Relaxed structures from a DFT study of B on P's site in InAlP2 (P-4m2)

They can include metastable forms and reference structures, such as a clean host or a free molecule. Learned potentials proposed many of the starting structures, and made any amorphous part.

A periodic cell (Al12BIn12P23, charge -2), relaxed in r2SCAN with forces of up to 0.12 eV/Å left:
48
Lattice="-4.0164 -8.0328 -5.6938 4.0164 -8.0328 5.6938 -8.0328 4.0164 5.6938" pbc="T T T"
In -4.009 -7.786 -5.486
Al -5.782 -6.02 -3.006
Al -2.249 -6.027 -3.007
Al -2.024 -10.058 -2.833
P -6.021 -8.008 -1.586
P -2.001 -8.01 -1.592
P -6.03 -4.037 -1.585
P -2.004 -4.042 -1.591
P -1.936 -12.052 -1.522
In -3.972 -12.078 -0.003
In -4.008 -8.054 -0.038
In -0.02 -8.054 -0.016
In -8.012 -8.03 -0.02
In -8.043 -3.991 -0.039
In -4.015 -4.002 -0.044
In -0.021 -3.999 -0.015
In 0.009 -12.296 0.211
P 0.013 -10.056 1.531
P -4.008 -10.046 1.549
P -8.043 -6.012 1.534
P -4.022 -6.026 1.525
P 0.006 -6.026 1.539
P -4.012 -2.006 1.543
P 0.006 -1.993 1.528
B 0.002 -14.058 1.575
P -8.086 -2.016 1.571
Al -1.979 -10.043 2.845
Al -6.033 -6.046 2.841
Al -2.011 -6.027 2.832
Al -6.046 -2.006 2.816
Al -1.985 -2.003 2.843
Al -6.016 -10.045 2.87
Al 1.995 -10.025 2.869
Al 2.003 -6.025 2.877
P -2.006 -8.028 4.147
P -6.021 -4.018 4.13
P -1.995 -4.02 4.144
P -6.026 0 4.131
P -6.089 -12.054 4.165
P -6.083 -8.032 4.164
P 2.074 -8.029 4.175
In -4.043 -8.059 5.683
In 0.033 -8.002 5.687
In -4.012 -4.02 5.698
P -4.019 -6.037 7.244
P -4.016 -2.003 7.248
P 0.05 -6.024 7.283
Al -1.991 -6.004 8.534

A periodic cell (Al12BIn12P23), relaxed in r2SCAN:
48
Lattice="-4.0164 -8.0328 -5.6938 4.0164 -8.0328 5.6938 -8.0328 4.0164 5.6938" pbc="T T T"
B -4.022 -6.01 -3.922
Al -5.9 -5.998 -2.892
Al -2.139 -6.002 -2.898
Al -1.999 -10.006 -2.831
P -2.014 -12.06 -1.563
P -6.026 -8.002 -1.541
P -2.014 -8.016 -1.541
P -6.036 -4.011 -1.528
P -2.023 -3.998 -1.534
In -0.007 -15.749 0.008
In -0.001 -12.328 -0.001
In -8.03 -8.004 0.008
In -4.02 -8.023 0.004
In -8.042 -3.984 0.021
In -4.03 -3.987 0.021
P -3.997 -10.038 1.54
P -0.014 -6.013 1.526
P 0.008 -10.171 1.55
P -8.036 -6.005 1.566
P -4.027 -6.014 1.56
P -8.07 -1.993 1.59
P -4.033 -1.982 1.574
P -0.004 -1.853 1.551
Al -6 -10.03 2.826
Al -2.017 -6.017 2.844
Al -2.008 -10.06 2.867
Al -6.033 -6.021 2.861
Al -6.054 -1.989 2.861
Al -2.02 -1.961 2.862
P -6.02 -8.048 4.149
P -1.999 -8.028 4.133
P 1.994 -8.002 4.139
P -6.017 -4.011 4.147
P -1.994 -3.998 4.126
P -6.032 -12.007 4.151
P -6.022 0.029 4.15
In -4.006 -8.042 5.706
In -0.008 -7.999 5.718
In -8.034 -4.068 5.677
In -4.001 -4.001 5.692
In 0.003 -4.026 5.7
In -8.038 0.074 5.68
P -4.003 -6.01 7.245
P -4.011 -1.991 7.241
P 0.026 -6.002 7.281
Al -6.04 -2.003 8.51
Al -6 -6.028 8.557
Al -2 -5.994 8.552

A periodic cell (Al12BIn12P23, atomic moments summing to 1.1 μB), relaxed in r2SCAN with forces of up to 0.18 eV/Å left:
48
Lattice="-4.0164 -8.0328 -5.6938 4.0164 -8.0328 5.6938 -8.0328 4.0164 5.6938" pbc="T T T"
Al -5.833 -6.013 -2.871
Al -2.191 -6.024 -2.886
Al -2.011 -10.042 -2.846
P -1.985 -12.068 -1.556
P -6.013 -8.02 -1.562
P -2.04 -8.036 -1.565
P -2.031 -4.015 -1.568
P -6.009 -4.016 -1.548
In -3.994 -12.068 -0.002
In -4.021 -8.047 0.014
In -8.038 -4.011 -0.007
In -4.017 -3.998 0.019
In 0.012 -15.817 0.064
In 0.009 -12.292 0.062
P 0.021 -10.118 1.533
P -8.041 -6.024 1.543
P -0.004 -6.027 1.524
P -0.005 -1.933 1.533
B -0.009 -14.061 1.609
P -3.996 -10.055 1.552
P -4.022 -6.028 1.559
P -8.121 -2.013 1.562
P -4.04 -1.995 1.566
Al -1.983 -10.054 2.849
Al -6.01 -10.044 2.829
Al -6.038 -6.04 2.846
Al -2.007 -6.027 2.839
Al -6.071 -2.01 2.839
Al -2.009 -1.991 2.848
P -6.035 -12.04 4.136
P -6.034 -8.052 4.144
P -1.993 -8.037 4.135
P 2.03 -8.021 4.143
P -6.033 -4.023 4.126
P -1.993 -4.013 4.128
P -6.029 0.003 4.12
In -4.013 -8.05 5.689
In 0.017 -8.017 5.701
In -8.045 -4.055 5.67
In -4.009 -4.016 5.676
In -8.04 0.036 5.675
In -4.016 0.007 5.682
P -3.986 -6.025 7.228
P -4.009 -2.007 7.226
P 0.084 -6.019 7.267
Al -5.995 -6.022 8.54
Al -1.973 -6.014 8.534
Al -6.027 -2.014 8.515

A periodic cell (Al12BIn12P23, charge +2), relaxed in r2SCAN with forces of up to 0.23 eV/Å left:
48
Lattice="-4.0164 -8.0328 -5.6938 4.0164 -8.0328 5.6938 -8.0328 4.0164 5.6938" pbc="T T T"
P -4.087 -9.019 -3.753
B -4.016 -7.095 -3.557
Al -5.903 -6.207 -2.862
Al -1.998 -9.839 -2.798
P -2.127 -4.088 -1.735
P -2.108 -11.965 -1.638
P -5.969 -4.104 -1.636
P -1.99 -7.959 -1.38
P -6.161 -8.024 -1.338
In -7.926 -4.045 -0.032
In -4.024 -4.032 -0.02
In -4.064 -8.027 0.072
In 0.044 -7.989 0.075
In -8.142 -7.997 0.15
P -8.029 -2.044 1.522
P -4.019 -2.017 1.524
P -0.004 -10.059 1.578
P -3.996 -10.049 1.564
P -8.063 -5.964 1.612
P -4.031 -5.997 1.571
P -0.017 -5.94 1.587
Al -10.129 -2.179 2.675
Al -6.007 -10.027 2.8
Al -6.02 -2.032 2.816
Al -2.024 -10.077 2.875
Al -6.024 -5.983 2.857
Al -2.05 -5.995 2.866
Al -2.123 -1.876 2.942
P -5.882 -12.06 4.045
P 1.934 -8.031 4.041
P -5.967 -8.04 4.122
P -1.993 -8.037 4.114
P -1.98 -3.961 4.106
P -5.992 0.01 4.11
P -6.024 -3.996 4.17
In -8.117 -0.394 5.313
In -8.057 -7.643 5.377
In -3.967 -8.05 5.706
In -0.012 -8.046 5.688
In -3.984 -3.989 5.663
In -0.022 -4.017 5.725
P 0.098 -6.056 7.218
P -3.957 -6.011 7.204
P -4.019 -2.024 7.271
Al -5.972 -6.053 8.455
Al -1.935 -6.046 8.459
Al -6.005 -1.957 8.508
In -3.969 -4.215 10.955

A periodic cell (Al12BIn12P23, charge +2, atomic moments summing to 1 μB), relaxed in r2SCAN with forces of up to 0.12 eV/Å left:
48
Lattice="-4.0164 -8.0328 -5.6938 4.0164 -8.0328 5.6938 -8.0328 4.0164 5.6938" pbc="T T T"
In -3.989 -7.939 -5.511
B -3.742 -6.881 -3.316
Al -5.854 -6.175 -2.798
P -2.56 -7.833 -2.036
P -2.077 -11.98 -1.578
P -5.968 -4.09 -1.605
P -2.044 -3.909 -1.596
P -6.121 -8.133 -1.488
In -7.994 -4.03 -0.054
In -4.127 -8.032 0.047
In -4.026 -3.999 -0.001
P -8.053 -5.998 1.545
P -4.011 -6.009 1.543
P -0.085 -2.089 1.507
P -7.934 -1.976 1.452
P 0.018 -10.052 1.592
P -3.995 -10.048 1.557
P -0.024 -5.957 1.555
P -4.002 -2.016 1.55
Al -10.118 -6.004 2.71
Al -6.024 -10.055 2.831
Al -6.031 -6.018 2.8
Al -5.995 -1.966 2.819
Al -9.844 -1.772 2.756
Al -2.02 -10.077 2.876
Al -2.028 -6.041 2.861
Al -2.036 -2.071 2.876
P -5.945 -8.032 4.105
P -1.947 -8.05 4.117
P -6.057 -4.002 4.091
P -6.044 0.02 4.109
P -6.043 -12.008 4.193
P 2.069 -7.94 4.215
P -2.015 -4.059 4.169
In -8.01 -7.694 5.417
In -8.057 0 5.6
In -3.93 -7.964 5.672
In 0.023 -8.022 5.721
In -4.03 -3.986 5.692
In -0.02 -4.047 5.747
In -4.108 0.009 5.719
In -7.851 -3.964 5.818
P -3.957 -5.983 7.239
P 0.119 -6.039 7.299
P -4.028 -1.988 7.254
Al -6.011 -1.974 8.549
Al -1.952 -5.982 8.564
Al -5.919 -5.91 8.571

A periodic cell (Al12BIn12P23, charge +4), relaxed in r2SCAN with forces of up to 0.19 eV/Å left:
48
Lattice="-4.0164 -8.0328 -5.6938 4.0164 -8.0328 5.6938 -8.0328 4.0164 5.6938" pbc="T T T"
Al -6.35 -5.9 -2.81
B -4.013 -8.437 -2.659
P -5.736 -7.97 -1.793
P -2.29 -7.997 -1.784
P -1.984 -12.031 -1.586
P -5.994 -3.963 -1.603
P -1.999 -3.938 -1.548
In -4.019 -11.955 -0.102
In -8.04 -3.962 -0.076
In -0.02 -15.419 0.018
In 0.012 -12.312 0.031
In -4.033 -3.989 -0.011
In -4.011 -7.946 0.249
P -7.956 -1.94 1.444
P -4.001 -10.048 1.539
P -7.927 -5.964 1.453
P -0.014 -5.966 1.534
P -4.057 -1.937 1.452
P 0.009 -10.184 1.557
P -4.025 -5.899 1.609
P 0.022 -1.672 1.578
Al -2.122 -2.043 2.737
Al -5.994 -9.994 2.837
Al -2.003 -9.988 2.815
Al -9.871 -6.083 2.766
Al -2.008 -5.967 2.848
Al -6.004 -1.952 2.796
Al -6.039 -6.001 2.883
Al -9.669 -1.898 2.961
P -6.042 -8.014 4.131
P -2.012 -7.984 4.07
P 2.029 -7.961 4.144
P -6.073 -3.952 4.092
P -2.026 -3.953 4.092
P -5.929 0.096 4.056
P -6.063 -11.958 4.167
In -0.023 -7.964 5.606
In -4.009 -7.934 5.616
In -4.03 -3.985 5.647
In -7.94 -0.057 5.573
In -4.099 -0.012 5.778
In -7.837 -4.081 5.852
P -0.107 -5.937 7.136
P -4.03 -5.974 7.197
P -3.981 -2.013 7.223
Al -5.978 -5.945 8.522
Al -2.071 -5.886 8.511
Al -6.011 -1.977 8.508

A periodic cell (Al12BIn12P23, charge -1, atomic moments summing to 0.6 μB), relaxed in r2SCAN with forces of up to 0.13 eV/Å left:
48
Lattice="-4.0164 -8.0328 -5.6938 4.0164 -8.0328 5.6938 -8.0328 4.0164 5.6938" pbc="T T T"
Al -5.841 -5.995 -2.953
Al -2.2 -6.035 -2.959
Al -2.018 -10.043 -2.835
P -6.024 -8 -1.575
P -2.009 -8.023 -1.567
P -6.034 -4.025 -1.553
P -2.013 -4.038 -1.568
P -1.993 -12.065 -1.543
In -0.016 -8.09 -0.012
In -8.017 -8.027 -0.013
In -4.019 -8.042 -0.021
In -8.043 -3.995 -0.007
In -4.018 -4.002 -0.013
In -0.017 -3.974 -0.012
In 0.013 -15.778 0.101
In -0.023 -12.328 0.101
P 0.008 -10.13 1.541
P -4.008 -10.042 1.545
P -8.045 -6.019 1.547
P -4.032 -6.027 1.543
P -0.012 -6.031 1.527
P 0 -1.924 1.529
P -8.081 -2.015 1.583
P -4.024 -1.995 1.551
B -0.004 -14.06 1.654
Al -6.014 -10.045 2.849
Al -2.022 -6.024 2.838
Al 1.99 -6.035 2.845
Al -6.05 -2.007 2.836
Al -2.004 -1.981 2.845
Al -1.997 -10.052 2.857
Al 2.014 -10.047 2.866
Al -6.042 -6.044 2.854
P -2.01 -8.03 4.143
P -6.027 -4.022 4.14
P -2.005 -4.007 4.133
P -6.026 0.003 4.143
P -6.057 -12.043 4.156
P -6.07 -8.05 4.163
P 2.038 -8.026 4.16
In -4.039 -8.066 5.693
In 0.011 -7.998 5.697
In -4.016 -4.019 5.694
In 0.004 -4.038 5.699
P -4.015 -6.036 7.239
P -4.019 -2.004 7.242
P 0.032 -6.016 7.284
Al -2.002 -6.013 8.541

A periodic cell (Al12BIn12P23, charge +1, atomic moments summing to 0.5 μB), relaxed in r2SCAN with forces of up to 0.17 eV/Å left:
48
Lattice="-4.0164 -8.0328 -5.6938 4.0164 -8.0328 5.6938 -8.0328 4.0164 5.6938" pbc="T T T"
B -4.02 -6.02 -3.96
Al -2.125 -6.001 -2.857
Al -5.884 -5.99 -2.845
P -2.008 -12.06 -1.562
P -6.019 -8.002 -1.545
P -2.034 -8.021 -1.541
P -6.016 -4.002 -1.52
P -2.022 -3.993 -1.54
In -4.004 -12.05 0.01
In -8.033 -8.006 0.015
In -4.023 -8.027 0.028
In -8.039 -3.993 0.026
In -4.016 -3.984 0.041
P -0.007 -6.011 1.53
P 0.015 -10.155 1.555
P -3.991 -10.041 1.555
P -8.029 -6.008 1.565
P -4.018 -6.014 1.567
P -8.09 -1.992 1.581
P -4.035 -1.977 1.578
P -0.002 -1.865 1.553
Al -6.001 -10.029 2.824
Al -2.009 -6.012 2.847
Al -1.999 -10.052 2.872
Al -10.026 -5.993 2.858
Al -6.026 -6.02 2.859
Al -6.055 -1.993 2.863
Al -2.018 -1.963 2.864
P -6.017 -12.012 4.145
P -6.011 -8.047 4.148
P -1.986 -8.023 4.138
P 2.01 -8.002 4.139
P -6.021 -4.011 4.142
P -1.987 -3.995 4.128
P -6.018 0.028 4.134
In -8.025 -11.753 5.7
In -8.023 -8.275 5.687
In -3.996 -8.035 5.707
In 0.009 -8.004 5.72
In -8.03 -4.055 5.675
In -3.996 -3.998 5.689
In -8.024 0.069 5.683
P -3.983 -6.006 7.239
P -4.005 -1.991 7.236
P 0.065 -6 7.271
Al -1.977 -5.994 8.547
Al -6.029 -2.003 8.504
Al -5.98 -6.023 8.551

A periodic cell (Al12BIn12P23, charge +3, atomic moments summing to 0.5 μB), relaxed in r2SCAN:
48
Lattice="-4.0164 -8.0328 -5.6938 4.0164 -8.0328 5.6938 -8.0328 4.0164 5.6938" pbc="T T T"
Al -6.333 -5.902 -2.82
B -3.963 -8.394 -2.587
P -5.749 -7.953 -1.768
P -2.206 -7.999 -1.702
P -1.996 -12.034 -1.609
P -6.007 -3.961 -1.596
P -1.977 -3.924 -1.532
In -4.023 -11.956 -0.11
In -8.054 -3.976 -0.063
In -0.032 -15.452 0.013
In -0.007 -12.344 0.032
In -7.998 -8.048 -0.005
In -4.026 -3.986 -0.02
In 0.027 -8.139 0.051
In -4.01 -7.946 0.251
P 0.007 -10.202 1.537
P -3.999 -10.051 1.542
P -7.934 -5.987 1.453
P -0.024 -6.013 1.495
P -7.955 -1.946 1.454
P -4.056 -1.936 1.46
P -4.022 -5.898 1.611
P 0.037 -1.59 1.583
Al -2.095 -2.012 2.727
Al -6.007 -9.999 2.827
Al -1.992 -9.994 2.812
Al -9.883 -6.074 2.754
Al -1.99 -5.964 2.836
Al -6.005 -1.955 2.82
Al -6.043 -5.992 2.882
Al -9.639 -1.899 3.018
P -6.051 -8.018 4.129
P -2.015 -7.984 4.069
P 2.021 -7.963 4.118
P -6.084 -3.96 4.111
P -2.024 -3.94 4.076
P -5.945 0.085 4.086
P -6.066 -11.964 4.153
In -0.018 -7.966 5.604
In -4.016 -7.944 5.619
In -4.036 -3.977 5.644
In -7.935 0.017 5.672
P -0.109 -5.936 7.139
P -4.031 -5.975 7.193
P -3.989 -1.995 7.207
Al -5.991 -5.954 8.51
Al -2.075 -5.914 8.521
Al -6.03 -1.981 8.474

A periodic cell (Al12BIn12P23, charge +2), relaxed in r2SCAN with forces of up to 0.33 eV/Å left:
48
Lattice="-4.0164 -8.0328 -5.6938 4.0164 -8.0328 5.6938 -8.0328 4.0164 5.6938" pbc="T T T"
B -4.091 -6.97 -3.393
Al -6.377 -5.879 -2.857
Al -2.102 -6.265 -2.754
P -5.314 -7.801 -2.119
P -2.04 -12.134 -1.571
P -1.998 -4.143 -1.587
P -6.034 -3.954 -1.579
P -1.831 -8.21 -1.43
In -3.881 -8.004 0.038
In -8.079 -3.994 -0.02
In -3.989 -4.012 -0.033
In -0.138 -15.863 0.103
P -4.062 -10.019 1.538
P -7.982 -6 1.549
P -3.989 -5.993 1.537
P -4.022 -1.988 1.508
P 0.097 -2.03 1.459
P 0.007 -10.119 1.639
P 0.026 -6.03 1.555
P -8.103 -2.064 1.6
Al -1.946 -1.981 2.671
Al -2.069 -9.988 2.838
Al -5.968 -6.041 2.842
Al -1.999 -5.98 2.838
Al -6.027 -2.072 2.804
Al -6.025 -10.065 2.875
Al -10.005 -6.081 2.857
P -5.967 -0.02 4.046
P -5.984 -8.055 4.147
P 1.989 -8.099 4.141
P -2.065 -7.995 4.122
P -5.984 -4.048 4.13
P -1.997 -3.919 4.073
P -6.132 -12.019 4.216
In -8.044 -7.783 5.504
In -0.051 -8.04 5.638
In -3.974 -4.061 5.648
In -7.991 -0.054 5.619
In -0.043 -3.948 5.653
In -4.011 -8.085 5.759
In -7.892 -4.071 5.779
In -4.319 -0.027 5.91
P -0.178 -5.991 7.15
P -4.044 -6.038 7.237
P -3.994 -2.089 7.251
Al -6.023 -2.099 8.541
Al -5.992 -6.119 8.577
Al -2.097 -5.964 8.569

A periodic cell (Al12BIn12P23, charge +2, atomic moments summing to 0.9 μB), relaxed in r2SCAN with forces of up to 0.12 eV/Å left:
48
Lattice="-4.0164 -8.0328 -5.6938 4.0164 -8.0328 5.6938 -8.0328 4.0164 5.6938" pbc="T T T"
In -4.017 -7.985 -5.504
B -4.276 -6.866 -3.354
Al -6.228 -5.766 -2.89
Al -2.159 -6.206 -2.811
P -5.454 -7.84 -2.111
P -2.032 -12.138 -1.558
P -2.022 -4.127 -1.599
P -1.908 -8.189 -1.502
P -6.052 -3.897 -1.522
In -3.924 -8.015 0.008
In -8.066 -3.997 0.012
In -3.995 -3.998 -0.021
P -4.049 -10.02 1.532
P 0.028 -6.092 1.548
P -7.981 -6.026 1.545
P -4.002 -6.007 1.521
P 0.077 -2.165 1.469
P -4.036 -1.989 1.517
P 0.008 -10.095 1.648
P -8.136 -2.041 1.6
Al -1.959 -2.028 2.678
Al -10.014 -6.115 2.832
Al -5.976 -6.051 2.843
Al -1.999 -5.996 2.823
Al -6.046 -2.074 2.807
Al -6.025 -10.065 2.861
Al 2.051 -10.089 2.908
Al -2.064 -9.963 2.856
P -5.972 -0.027 4.036
P -2.035 -7.975 4.143
P -5.986 -4.055 4.124
P -2.009 -3.952 4.069
P -6.087 -12.023 4.213
P -5.976 -8.066 4.151
P 2.047 -8.062 4.215
In -8.033 -7.775 5.522
In -0.051 -3.959 5.647
In -7.993 -0.138 5.596
In -0.023 -8.007 5.678
In -7.937 -4.092 5.714
In -3.979 -4.051 5.65
In -3.998 -8.059 5.758
In -4.232 -0.011 5.819
P -0.107 -5.952 7.188
P -3.985 -2.059 7.227
P -4.034 -6.018 7.251
Al -6.004 -2.099 8.537
Al -2.062 -5.968 8.559

A periodic cell (Al12BIn12P23, charge +1, atomic moments summing to 0.5 μB), relaxed in r2SCAN with forces of up to 0.15 eV/Å left:
48
Lattice="-4.0164 -8.0328 -5.6938 4.0164 -8.0328 5.6938 -8.0328 4.0164 5.6938" pbc="T T T"
In -3.983 -8.029 -5.586
B -4.128 -6.495 -3.667
Al -2.098 -6.219 -2.857
P -5.26 -7.606 -2.368
P -2.009 -4.148 -1.572
P -1.963 -12.168 -1.464
P -1.844 -8.165 -1.501
In -3.924 -7.953 -0.098
In -8.05 -4.011 0.016
In -4.023 -4.005 -0.026
In -0.168 -12.487 0.401
P -4.081 -9.953 1.488
P -4.061 -6.017 1.543
P 0.152 -2.158 1.484
P -4.012 -1.962 1.503
P -0.01 -10.194 1.638
P 0.022 -6.126 1.555
P -7.972 -6.034 1.57
P -8.062 -2.045 1.592
Al -2.201 -13.673 2.647
Al -1.906 -1.892 2.626
Al -2.072 -9.904 2.823
Al -2.025 -5.941 2.799
Al -6.006 -2.095 2.814
Al 2.01 -10.118 2.907
Al -6.025 -10.029 2.888
Al -9.961 -6.143 2.923
Al -6.023 -6.138 2.949
Al 1.993 -6.106 2.898
P -2.021 -3.851 4.025
P -5.958 -0.043 4.049
P -2.058 -11.879 4.139
P -2.08 -7.919 4.127
P -5.977 -4.078 4.143
P -6.043 -12.044 4.171
P 2.026 -8.094 4.212
P -6.172 -8.142 4.325
In -0.065 -3.917 5.598
In -7.991 -0.151 5.622
In -4.057 -8.072 5.728
In -0.058 -7.988 5.654
In -3.965 -4.049 5.66
In -7.92 -4.186 5.754
In -4.303 -0.031 5.903
P -0.154 -5.92 7.138
P -4.052 -6.034 7.251
P -4.012 -2.082 7.27
Al -2.066 -5.992 8.537

A periodic cell (Al24BIn24P47, charge -2), relaxed in r2SCAN:
96
Lattice="0 8.0328 11.3876 8.0328 -12.0491 0 8.0328 12.0491 0" pbc="T T T"
In 4.018 -4.017 0.008
In 8.036 -4.046 0.013
In 12.054 -4.016 0.007
In 12.095 0.03 -0.001
In 8.038 8.062 0.011
In 8.035 -11.795 0.211
In 8.038 -8.29 0.21
P 8.036 -6.048 1.535
P 4.014 -2.001 1.549
P 8.035 -2.009 1.547
P 4.012 6.016 1.547
P 8.035 6.026 1.549
P 12.062 6.015 1.549
P 8.035 10.059 1.536
B 8.035 -10.043 1.593
P 12.059 -2.001 1.55
P 3.971 2.01 1.58
P 8.034 2.011 1.553
P 12.101 2.01 1.58
Al 1.77 2.008 2.704
Al 14.298 2.007 2.703
Al 10.022 -6.033 2.849
Al 6.022 -2.006 2.847
Al 10.048 -2.006 2.846
Al 5.997 2.007 2.829
Al 10.071 2.008 2.828
Al 6.019 6.02 2.845
Al 10.051 6.023 2.843
Al 10.022 10.048 2.848
Al 6.051 -6.033 2.852
Al 6.048 10.047 2.851
P 6.029 -4.014 4.146
P 10.047 -4.014 4.145
P 2.01 0.015 4.116
P 6.023 0.004 4.143
P 10.05 0.003 4.141
P 14.064 0.016 4.118
P 2.009 3.998 4.118
P 6.024 4.012 4.144
P 10.054 4.014 4.139
P 14.062 3.997 4.118
P 6.027 8.027 4.147
P 10.05 8.029 4.144
In 8.036 -8.023 5.662
In 8.039 -4.011 5.704
In 3.99 -0.001 5.68
In 8.037 0 5.694
In 12.082 -0.001 5.678
In 3.989 4.015 5.679
In 8.039 4.01 5.688
In 12.082 4.015 5.682
In 4.019 8.036 5.706
In 8.04 8.031 5.695
In 12.056 8.035 5.706
In 8.037 12.042 5.659
P 8.035 -6.031 7.245
P 4.019 2.007 7.244
P 8.034 2.009 7.247
P 12.053 2.004 7.245
P 8.034 6.018 7.248
P 8.036 10.043 7.243
P 8.036 14.055 7.23
P 8.036 -2.001 7.25
P 4.013 6.021 7.252
P 12.058 6.023 7.253
P 4.013 10.046 7.252
P 12.059 10.045 7.253
Al 6.021 6.025 8.548
Al 10.047 6.025 8.547
Al 6.025 10.04 8.542
Al 10.045 10.039 8.542
Al 6.032 14.054 8.538
Al 10.038 14.054 8.538
Al 6.03 -2.007 8.578
Al 10.039 -2.006 8.576
Al 6.027 1.983 8.557
Al 10.042 1.984 8.556
Al 14.069 6.05 8.564
Al 2 6.05 8.562
P 2.01 4.017 9.833
P 6.029 4.012 9.837
P 10.044 4.013 9.835
P 14.064 4.016 9.835
P 6.015 8.033 9.845
P 10.058 8.032 9.845
P 6.019 12.047 9.842
P 10.057 12.046 9.841
P 6.09 0.001 9.863
P 9.985 0.002 9.862
P 1.953 8.035 9.864
P 14.119 8.034 9.866
In 8.037 8.036 11.385
In 3.976 8.064 11.386
In 3.978 12.02 11.381
In 8.038 12.049 11.383
In 12.096 12.021 11.382

A periodic cell (Al24BIn24P47), relaxed in r2SCAN:
96
Lattice="0 8.0328 11.3876 8.0328 -12.0491 0 8.0328 12.0491 0" pbc="T T T"
In 8.022 -11.736 0.02
In 8.042 -8.341 0.012
In 8.036 -4.122 0.006
In 4.016 -4.017 0.014
In 12.052 -4.017 0.012
In 4.011 0.029 0.018
In 8.035 -0.017 0.005
In 12.056 0.025 0.015
In 4.017 3.989 0.01
In 12.056 3.987 0.013
In 8.034 8.136 -0.001
P 8.037 -6.208 1.544
P 8.033 -2.067 1.543
P 4.016 6.014 1.547
P 12.048 6.012 1.549
P 8.03 6.071 1.532
P 8.031 10.213 1.54
P 4.017 -2.001 1.55
P 12.05 -2.003 1.55
P 3.983 2.012 1.589
P 8.033 2.008 1.56
P 12.081 2.006 1.588
B 8.035 -10.042 1.755
Al 6.021 -2.023 2.847
Al 10.043 -2.023 2.845
Al 1.869 2.022 2.788
Al 6.007 2.011 2.845
Al 10.056 2.007 2.843
Al 14.197 2.003 2.783
Al 6.024 6.033 2.841
Al 10.036 6.034 2.841
Al 6.021 -6.075 2.852
Al 10.046 -6.07 2.857
Al 6.022 10.084 2.851
Al 10.041 10.087 2.851
P 6.034 -4.044 4.127
P 10.035 -4.038 4.13
P 2.011 0.025 4.149
P 6.031 -0.005 4.135
P 10.039 -0.007 4.136
P 6.031 4.023 4.145
P 10.04 4.022 4.142
P 6.039 8.048 4.125
P 10.029 8.05 4.125
P 14.057 0.017 4.154
P 2.022 4.003 4.17
P 14.054 3.991 4.157
In 8.033 -4.019 5.692
In 4.013 0.011 5.685
In 8.034 -0.004 5.689
In 12.054 0.008 5.687
In 0 4.018 5.694
In 4.022 4.012 5.709
In 8.035 4.015 5.696
In 12.05 4.007 5.701
In 4.024 8.026 5.676
In 8.033 8.031 5.695
In 12.044 8.028 5.675
In 8.035 12.05 5.69
P 8.034 -2.01 7.238
P 8.033 2.002 7.25
P 4.031 10.036 7.223
P 8.032 10.038 7.245
P 12.032 10.036 7.222
P 8.033 -6.02 7.253
P 4.029 1.999 7.265
P 12.041 2.002 7.262
P 4.02 6.033 7.256
P 8.032 6.02 7.252
P 12.046 6.029 7.25
P 8.034 14.058 7.255
Al 6.001 -2.013 8.514
Al 10.062 -2.011 8.517
Al 14.059 6.04 8.548
Al 6.027 10.035 8.542
Al 10.036 10.037 8.542
Al 6.026 14.061 8.55
Al 6.035 1.989 8.559
Al 10.031 1.994 8.554
Al 2.001 6.045 8.555
Al 6.027 6.022 8.557
Al 10.036 6.022 8.553
Al 10.04 14.06 8.552
P 6.037 -0.035 9.847
P 10.038 -0.028 9.843
P 2.012 4.033 9.843
P 6.028 4 9.849
P 10.041 4.001 9.847
P 14.058 4.032 9.843
P 6.022 8.03 9.849
P 10.047 8.029 9.845
P 14.065 8.056 9.844
P 6.022 12.047 9.836
P 10.051 12.046 9.839
P 1.998 8.064 9.852
In 8.034 12.056 11.381

A periodic cell (Al24BIn24P47, charge +2), relaxed in r2SCAN with forces of up to 0.18 eV/Å left:
96
Lattice="0 8.0328 11.3876 8.0328 -12.0491 0 8.0328 12.0491 0" pbc="T T T"
In 8.064 -4.019 0.002
In 12.08 -4.019 0.01
In 3.98 0.013 0.015
In 8.009 -0.015 0
In 8.026 4.021 0.011
In 15.952 0.221 0.142
In 4.028 3.984 0.077
P 12.087 -1.988 1.54
P 7.955 1.998 1.548
P 11.881 2.022 1.453
P 8.024 6.046 1.54
P 12.025 6.051 1.535
P 8.154 10.035 1.498
P 8.034 -6.072 1.579
P 4.057 -2 1.557
P 8.071 -2.024 1.558
P 3.908 1.975 1.613
P 4.021 6.03 1.563
B 7.968 13.132 2.309
Al 6.123 10.066 2.709
Al 5.98 -5.974 2.825
Al 10.083 -2.06 2.835
Al 6.055 -2.004 2.848
Al 9.94 2.041 2.837
Al 10.019 6.024 2.838
Al 10.062 -6.084 2.866
Al 5.951 2.026 2.861
Al 13.667 2.161 2.882
Al 6.027 6.065 2.853
Al 10.111 10 2.884
Al 1.884 1.829 2.956
P 6.736 12.301 3.587
P 10.046 -4.056 4.13
P 6.034 -4.002 4.144
P 6.083 0.008 4.136
P 10.093 -0.006 4.092
P 1.979 3.941 4.132
P 6 4.047 4.146
P 10.005 4.02 4.143
P 14.062 4.083 4.121
P 6.043 8.118 4.112
P 10.051 7.996 4.156
P 2.178 -0.128 4.269
In 8.042 -4.027 5.686
In 8.061 -0.007 5.694
In 0.01 4.017 5.707
In 3.989 4.016 5.697
In 7.997 4.026 5.702
In 12.012 4.06 5.668
In 4.032 7.997 5.654
In 8.033 8.034 5.685
In 12.058 8.024 5.697
In 8.164 12.061 5.745
In 4.161 -0.043 5.776
In 11.75 -0.007 5.94
P 8.022 -6.02 7.245
P 8.044 -2.019 7.237
P 4.047 2.006 7.249
P 8.057 2.002 7.243
P 8.011 6.032 7.242
P 8.009 10.034 7.242
P 12.093 2.065 7.255
P 3.995 6.034 7.255
P 12.057 6.025 7.255
P 4.027 9.969 7.269
P 12.065 9.995 7.283
P 8.04 14.069 7.259
Al 6.037 -2.067 8.536
Al 6.04 2.021 8.534
Al 10.053 2.036 8.546
Al 6.01 6.022 8.547
Al 10.022 6.019 8.524
Al 10.027 10.039 8.533
Al 10.064 14.068 8.53
Al 10.02 -2.058 8.563
Al 14.067 6.004 8.552
Al 1.981 6.066 8.564
Al 6.037 10.033 8.579
Al 6.06 14.04 8.582
P 5.966 -0.036 9.812
P 10.1 -0.016 9.824
P 2.057 4.028 9.799
P 6.055 4.008 9.845
P 10.072 4.022 9.845
P 14.081 4.004 9.848
P 9.998 8.025 9.812
P 10.006 12.057 9.807
P 5.994 8.023 9.851
P 14.066 8.01 9.857
P 1.913 8.058 9.926
P 6.005 12.035 9.866
In 8.02 0.242 11.17
In 12.013 8.005 11.328
In 8.099 16.067 11.338
In 4.034 4.048 11.38
In 11.987 12.112 11.357
